According to DFT-r2SCAN, CdAl4As4Se (R3m) (at 600 K) has a 3rd-order/2nd-order force ratio in percent for thermal displacements with classical statistics of 24, a percent 4-phonon contribution to τ⁻¹ of heat-carrying phonons of 25 and an off-diagonal contribution to lattice thermal conductivity in percent of 2.
According to r²SCAN+rVV10, SrYAuTe3 (strontium yttrium gold telluride) (P21/m, no. 11) has a mass-specific isochoric heat capacity at 298 K of 0.194 kJ/(kg K).
According to r²SCAN+SOC, holes in BaLaCuTeSe2 (Cmcm) (remark: The undoped crystal's own electrons and holes change the coefficient by 10 μV/K or more up to 10¹⁸ per cm³ at 900 K, and the second set's often at heavier doping and lower temperature too. Those values hang on the gap, and on giving electrons and holes the same relaxation time. r2SCAN usually makes a gap too narrow. HSE06 gives these bands a gap of 1.56 eV) has a maximum PF/τ at 300 K of 5.1 ×10¹⁰ W/(m K² s), a maximum PF/τ at 600 K of 13 ×10¹⁰ W/(m K² s) and a maximum PF/τ at 900 K of 20 ×10¹⁰ W/(m K² s).
At the DFT-r2SCAN level, monoclinic zirconium oxide shows a Fröhlich coupling constant αh of 3.6 and a Frohlich parameter (electron) of 3.0.
At the DFT-r2SCAN level, chalcopyrite zinc germanium diarsenide (at a temperature of 600 K) shows a 3rd-order/2nd-order force ratio in percent for thermal displacements with classical statistics of 24, a percent 4-phonon contribution to τ⁻¹ of heat-carrying phonons of 16 and an off-diagonal contribution to lattice thermal conductivity in percent of 3.
According to r²SCAN+U, BaMnAs2O8 (C2/m, no. 12) (remark: without LO-TO splitting) has a highest optical phonon frequency at Γ of 913 cm^-1.
At the PBEsol+SOC level, Sc4SbTe3 (I4/mmm, no. 139) shows a superconducting gap Δ of 0.13 meV, a relative spread of SC gap values of 72 %, a London length λL of 57 nm, a coherence length ξ of 550 nm, a phonon-enhanced Sommerfeld coefficient of 17 mJ/(K² mol of formula units) and a total density of states at EF (spin up + spin down) of 0.61 per eV per atom.
At the DFT-r2SCAN level, anhydrous calcium tartrate (C2221, no. 20) (remark: signs depend on the cell's orientation) shows a lattice contribution to the linear electro-optic coefficient r41 of 0.61 pm/V, a lattice contribution to the linear electro-optic coefficient r63 of -0.19 pm/V and a lattice contribution to the linear electro-optic coefficient r52 of -0.37 pm/V.
According to DFT-r2SCAN, CaBi2O6 (calcium bismuth oxide) (P42/mnm, no. 136) (at a temperature of 600 K) has a 3rd-order/2nd-order force ratio in percent for thermal displacements with classical statistics of 24, a percent 4-phonon contribution to τ⁻¹ of heat-carrying phonons of 17 and an off-diagonal contribution to lattice thermal conductivity in percent of 11.
According to DFT-r2SCAN, Cr2Se3 (P-31c) (at 600 K) (remark: metallic, and in good metals electrons carry most of the heat; the lattice part leaves out scattering by electrons, so may be too high) has a κph ∥ a of 3.8 W/(m K), a lattice thermal conductivity along [010] of 3.8 W/(m K) and a lattice part of the thermal conductivity along c of 2.3 W/(m K).
At the DFT-r2SCAN level, intermetallic NbW5 (Cmmm, no. 65) shows a plasma frequency along the a axis of 6.9 eV, a plasma frequency along the b axis of 6.8 eV and a Drude plasma energy ħω_p in the c direction of 6.8 eV.
At the r²SCAN+rVV10 level, InCdSbTe (R3m, no. 160) shows a max. phonon frequency of 191 cm^-1, a highest long-wavelength LO phonon frequency ωLO of 191 cm^-1, a phonon band center of 109 cm^-1, a TD derived from the average phonon frequency of 209 K, a largest phonon band gap of 0 cm^-1 and a vibrational zero-point energy of 20.3 meV atom⁻¹.
According to DFT-r2SCAN, strontium pernitride (I4/mmm, no. 139) has a percent change in lattice parameter a per 1% change in volume of 0.39 and a % change in c per 1% change in cell volume of 0.21.
At the r²SCAN and r²SCAN+rVV10 level, CdZnSe2 (cadmium zinc selenide) (Pnma, no. 62) (remark: has imaginary modes) shows a high-frequency relative permittivity of 7.12, an optical index n of 2.67, a birefringence δ of 0.121, a normal-incidence reflectance below the band gap of 0.207, an αe of 15.6 Å³ per formula unit and a highest LO frequency of the IR-active modes of 243 cm^-1.
According to DFT-HSE06, Li4CaB2O6 (Pnnm, no. 58) has a high-frequency relative permittivity of 2.54, an optical index n of 1.59, a birefringence δ of 0.091, a normal-incidence reflectance below the band gap of 0.052 and an αe of 10.4 Å³ per formula unit.
At the DFT-r2SCAN level, BiRhTiO6 (bismuth rhodium titanium oxide) (P312, no. 149) (at a temperature of 600 K) shows a Λ_median of heat-carrying phonons of 14 nm, a median group velocity of heat-carrying phonons of 2.8 km s⁻¹ and a median phonon lifetime (heat-carrying modes) of 4.7 ps.